crystal	symmetry	method	remark	compression modulus [GPa]
CaZnAs	C2/m, No. 12	PET-OMAD-S (machine-learned potential)	-	52
Sc3Cu3Se4S2	Cm, No. 8	HSE	-	74
ordered Cd0.8Hg0.2O	C2/m, No. 12	GGA-PBEsol	-	143
ZrTaTiWC4	Cm, No. 8	r²SCAN	-	298
AsNbO4	P-1, No. 2	SevenNet-0+D3(BJ) (machine-learned potential)	-	45
Zn2Cd3HgS4Se2	P1, No. 1	PET-OMat-S (machine-learned potential)	-	53
TaFeGe	P6_3mc, No. 186	GGA-PBEsol	-	199
MnCoCdSi	P4mm	GGA-PBEsol	-	154
Mo2GaB	P6_3/mmc, No. 194	GGA-PBEsol	-	208
PdPt3In4	Im-3m, No. 229	r²SCAN	-	154
Zr2TiN	Immm	PET-OMAD-S (machine-learned potential)	-	127
Ba2CaRuO6	Fm-3m, No. 225	MACE-MPA-0 (machine-learned potential)	not the ground state	109
PtAu4Ag4	I4/mmm, No. 139	PET-OMat-S (machine-learned potential)	-	121
BeSb2	C2/c	MACE-MPA-0 (machine-learned potential)	-	57
Co4NiCu	P3m1, No. 156	GGA-PBEsol	-	218
MnAgZn	P4/nmm, No. 129	PET-OMat-S (machine-learned potential)	-	104
Zr6MnSnPb	P-6, No. 174	GGA-PBEsol	-	111
WTiO4	P2_1, No. 4	GGA-PBEsol	-	252
Ba2PtPd	P21/m	PET-OMat-S (machine-learned potential)	-	35
MgScCu2Ga2	P-3m1, No. 164	PET-OMat-S (machine-learned potential)	-	77
Hf4C2SbAs	P-6m2, No. 187	GGA-PBEsol	-	166
HfSnZnN	Cmcm	r²SCAN	-	49
BaEu2Cu6Al3	C2/m, No. 12	GGA-PBEsol	-	59
Mn3Ni	I4/mmm, No. 139	PET-OMat-S (machine-learned potential)	-	107
BaPtGaSnGe	Aem2, No. 39	r²SCAN	-	73
Ti2CoGe	Pmc21	PET-OMat-S (machine-learned potential)	-	142
Cs2NiCl5	I4mm, No. 107	GGA-PBEsol	-	12
La3Ag2	Fmmm, No. 69	MACE-MPA-0 (machine-learned potential)	-	36
Zn2Cr3AlSe8	R-3m, No. 166	MACE-MPA-0 (machine-learned potential)	-	69
Ti2Ni3Si4	P-3m1	GGA-PBEsol	-	154
Cs2InBr2Cl3	Fmm2, No. 42	PET-OMat-S+D3(BJ) (machine-learned potential)	-	10
Sr2AuN	R-3m	GGA-PBEsol	-	49